amorphous SiO2 with 4.1 F per nm², surface Si atom (bonded to 3 O, and to O of the adsorbate; 3.4 Å below the adsorbate-free surface's top heavy atom) beside reacted MeCHO (inserted into a surface Si-O bond), coverage 0.69 per nm²
functional: HSE06 ΔSCF on r²SCAN+rVV10 geometries
remark: its lab check passed, but had no case like this; one small patch, and a learned potential made the glass; the surface is metastable, as it has a lower form; other products may be lower
BE(Si 2p3/2) relative to E_vac of the surface prior to adsorption (single-line experimental calibration): 109.23 eV
ΔBE(Si 2p3/2) vs. the substrate peak: -0.34 eV

unpassivated silicon (100) in the p(2×2) tilted-dimer structure, surface Si atom (bonded to 3 Si, and to S of the adsorbate; 0.4 Å below the adsorbate-free surface's top heavy atom) beside reacted SF6 (split into F3S (on Si) and 3 × F (on Si)), θ = 0.85 nm⁻²
functional: PBEsol ΔSCF on r²SCAN+rVV10 geometries
remark: its lab check passed, but had no case like this; other products may be lower
BE(Si 2p3/2) relative to E_vac of the surface prior to adsorption (single-line experimental calibration): 104.94 eV
ΔBE(Si 2p3/2) vs. the substrate peak: 0.60 eV

bare NiSi(010), in the setting Pnma, whose b is the shortest axis, surface Si atom (bonded to 4 Ni and Si, and to F of the adsorbate; 0.1 Å above the adsorbate-free surface's top heavy atom; one of 2 alike) beside reacted WF6 (split into F5W (on Si) and F (on Si)), coverage 0.89 per nm²
functional: RPBE ΔSCF on r²SCAN+rVV10 geometries
remark: its lab check passed, but had no case like this; the thin slab distorts; the surface is metastable, as it has a lower form; other products may be lower
BE(Si 2p3/2) relative to the Fermi edge with single-line experimental calibration: 100.08 eV
ΔBE(Si 2p3/2) vs. the substrate peak: 0.40 eV